Calculated properties

We ran r²SCAN+rVV10 on a surface W atom (bonded to 10 W, and to S of the adsorbate; level with the adsorbate-free surface's top heavy atom; one of 2 alike) beside reacted BuSH (split into C4H9S (on W) and H (on W)) on clean W(110) (areal coverage of 0.88 per square nanometer) (remark: other products may be lower) and found that its minimum W–W bond length is 2.71 angstrom, its longest W–W bond is 3.24 angstrom and its interatomic distance of the W-S bond (substrate to adsorbate) is 2.41 angstrom.